Simulation summary

The reaction C6H15OSi* + H* → C6H16OSi at a full inhibitor layer of (tert-butyl)(dimethylamino)dimethylsilane (bound by SiMe2(tBu)(NMe2) + H* → SiC6H15* + C2H7N; 2.1 per nm²) on amorphous SiO$_2$ with 4.1 OH/nm² (supercell area of 1.45 nm²) was studied in transition-state theory on optB88-vdW//r2SCAN+rVV10 (remark: r2SCAN+rVV10 missed its lab check on layers' densities and losses; one patch of a glass that a learned potential made; the adsorbed product is no minimum; the loss may only thin the layer; the products lie above the transition state; the slab has a lower form), where its log10 of the net rate per site in s⁻¹, ignoring competing reactions (150 °C) equals -9.4, its log10 of the net rate per site in s⁻¹, ignoring competing reactions (250 °C) equals -3.8, its log10 of the net rate per site in s⁻¹, ignoring competing reactions (350 °C) equals 0.0 and its log10 of the net rate per site in s⁻¹, ignoring competing reactions (450 °C) equals 2.7.
Within r²SCAN, a Ga atom (bonded to 4 O; 2.98 Å from the defect) at interstitial H (charge -1; as H on metal; nearest metals Zn at 1.7 Å, Ga at 1.8 Å, Zn at 2.7 Å, Ga at 2.9 Å and Zn at 3.0 Å) in amorphous InGaZnO$_4$ (a-InGaZnO$_4$) (remark: not checked against measurements; a learned potential made the glass; usually not the lowest form at this charge; without the cell's charged background, about 0.2 eV higher per unit of positive charge; with the core hole its sign may differ) is found to have an initial-state Ga 1s binding-energy shift (relative to its element's mean in the defect-free film) of -0.06 eV and an initial-state Ga 1s binding-energy shift (relative to the same atom without the defect) of 0.05 eV.